{"compound": "melt-quenched amorphous InGaZnO4 (quench rate 270 K/ps)", "system": "O atom (bonded to 1 In, 1 Ga and 1 Zn at 1.91 to 2.05 Å), quenched sample no. 8, free of defects", "method": "r2SCAN with semicore states", "remark": "such values missed their lab check; a learned potential made the glass", "¹⁷O QCC (C_Q) [MHz]": 4.96}